Zn-doped InAlP2 (P-4m2, 3.12% of Al sites substituted, 3.4×10²⁰ cm⁻³), ordered alloy supercell, periodic charge-neutral doping, pristine r2SCAN lattice constants, SOC not included by TASK on r2SCAN geometries (remark: not checked against measurements) => separation above the conduction band edge of the valley at 0.21 of the way from Γ to Z, undoped host 0.113 eV, change on doping of the conduction-band valley energy at 0.21 from Γ to Z relative to EC -0.007 eV, conduction valley energy at R relative to the CB edge, undoped host 0.117 eV, change on doping of the conduction-band valley energy at R relative to EC -0.013 eV